amorphous In-Ga-Zn-O (In:Ga:Zn = 4:1:1), O atom (of a hydroxyl; neighbours In at 2.12 Å (which has 5 O), In at 2.21 Å (6 O), Zn at 2.36 Å (5 O); H at 0.984 Å; 0.98 Å from the defect) at interstitial H (charge +1; as a hydroxyl; nearest metals Ga at 2.5 Å, In at 2.5 Å, In at 2.5 Å, Zn at 2.7 Å and In at 3.3 Å) / DFT (r2SCAN) (remark: such values missed their lab check; a learned potential made the glass) / ¹⁷O quadrupolar coupling constant C_Q: -4.76 MHz / electric-field-gradient (EFG) asymmetry η: 0.62